Computed values

formula & symmetry & theory & remark & result \\
\hline
Ga4Se5S & Cm & DFT (PBEsol) & doubtful & hole effective mass m$_h$* harmonically averaged over directions 0.786 m_0 \\
Cd$_4$SnS$_5$ & Imm2 & r2SCAN meta-GGA & - & hole effective mass m$_h$* harmonically averaged over directions 2.856 m_0 \\
Cd$_3$Hg$_2$Se$_3$Te$_2$ & Cm & HISS & - & hole effective mass m$_h$* harmonically averaged over directions 0.196 m_0 \\
YGaSe3 & R3m & r2SCAN+D3(BJ) & - & hole effective mass m$_h$* harmonically averaged over directions 0.527 m_0 \\
Pb$_3$SnS$_3$Se & R3m & HLE17 & doubtful & hole effective mass m$_h$* harmonically averaged over directions 0.196 m_0 \\
Na$_2$Au$_2$Se$_3$S & Amm2 & r2SCAN meta-GGA & - & hole effective mass m$_h$* harmonically averaged over directions 0.827 m_0 \\
W$_2$SO$_5$ & P4mm & r2SCAN meta-GGA & - & hole effective mass m$_h$* harmonically averaged over directions 1.355 m_0; maximum zone-centre vibrational frequency of the computational cell 1059 1/cm \\
RbTlSe & R3m & DFT-LDA & - & hole effective mass m$_h$* harmonically averaged over directions 0.743 m_0; shear modulus (VRH average) 8.70 GPa; VRH Young's modulus 22.88 GPa; c$_{11}$ 27.72 GPa; c$_{12}$ 13.94 GPa \\
BaCd$_2$O$_3$ & P$\bar{3}$m1 & HLE16 & doubtful & hole effective mass m$_h$* harmonically averaged over directions 1.417 m_0 \\
BaMg3O4 & Cmmm & r2SCAN meta-GGA & - & hole effective mass m$_h$* harmonically averaged over directions 1.056 m_0 \\
Sn$_4$GeSe$_5$ & I4 & TASK & - & hole effective mass m$_h$* harmonically averaged over directions 0.189 m_0 \\
Cs2Sn2Br2Cl3I & Amm2 & DFT (PBEsol) & - & hole effective mass m$_h$* harmonically averaged over directions 0.101 m_0; maximum zone-centre vibrational frequency of the computational cell 236.0 1/cm \\
Ca$_2$Ga$_2$Se$_5$ & P$\bar{3}$m1 & r2SCAN+D3(BJ) & - & hole effective mass m$_h$* harmonically averaged over directions 0.524 m_0 \\
HgAlSI & P3m1 & r2SCAN+D3(BJ) & - & hole effective mass m$_h$* harmonically averaged over directions 0.582 m_0 \\
LuScIn$_2$N$_4$ & P2/m & DFT (PBEsol) & - & hole effective mass m$_h$* harmonically averaged over directions 0.396 m_0; shear modulus (VRH average) 103.7 GPa; VRH Young's modulus 262.9 GPa; Poisson's ratio from the Hill-averaged bulk and shear moduli 0.268; longitudinal wave velocity of the polycrystalline aggregate 6.211 km s⁻¹ \\
BTeF & R3m & rev-vdW-DF2 & doubtful & hole effective mass m$_h$* harmonically averaged over directions 0.262 m_0 \\
Zr$_3$GeO$_8$ & P$\bar{4}$3m & DFT (PBEsol) & doubtful & hole effective mass m$_h$* harmonically averaged over directions 2.721 m_0 \\
BaHfSb$_2$O$_8$ & P$\bar{3}$m1 & TASK & doubtful & hole effective mass m$_h$* harmonically averaged over directions 2.898 m_0 \\
CaZn$_3$Te$_4$ & Pm & r2SCAN+D3(BJ)-ATM & doubtful & hole effective mass m$_h$* harmonically averaged over directions 0.408 m_0 \\
Mg$_2$BeCd$_3$Te$_6$ & P3m1 & r2SCAN meta-GGA & - & hole effective mass m$_h$* harmonically averaged over directions 0.349 m_0 \\
K$_3$NaZn$_2$Se$_4$ & Cm & r2SCAN meta-GGA & - & hole effective mass m$_h$* harmonically averaged over directions 0.972 m_0 \\
CsK$_2$LiCl$_4$ & Cmmm & HSE06 hybrid DFT & doubtful & hole effective mass m$_h$* harmonically averaged over directions 1.776 m_0 \\
InAl$_4$Sb$_5$ & I$\bar{4}$ & r2SCAN meta-GGA & - & hole effective mass m$_h$* harmonically averaged over directions 0.177 m_0; shear modulus (VRH average) 30.22 GPa; VRH Young's modulus 76.25 GPa; c$_{11}$ 87.67 GPa; c$_{12}$ 32.98 GPa \\
RbCaAuS2 & Cmme & MVS & - & hole effective mass m$_h$* harmonically averaged over directions 1.429 m_0 \\